Ca₂NbMoO₆ (11-2) surface (P2₁/c, No. 14); r²SCAN; surface energy: 1.44 J/m²
V₆Fe₁₂Ga₅Ge (011) surface (Pmmm, No. 47); r²SCAN; surface energy: 2.21 J/m²
VNiB (101) surface (Pnma, No. 62), non-spin-polarized; r²SCAN; surface energy: 3.59 J/m²
TaMoO₄ (100) surface (I4₁md, No. 109); r²SCAN; surface energy: 1.09 J/m²
Ca₂AlOsO₆ (112) surface (P2₁/c, No. 14); r²SCAN; surface energy: 1.62 J/m²
NbCrAs₂ (01-11) surface (P-3m1, No. 164); r²SCAN; surface energy: 1.21 J/m²
ScRe2CoB3 (Cmcm), (130) surface; r²SCAN; surface energy: 2.38 J/m²
Zn₁₁Sn₃Ge₄Sb₂Te₁₀ (103) surface (I-4m2, No. 119); PBEsol; surface energy: 0.48 J/m²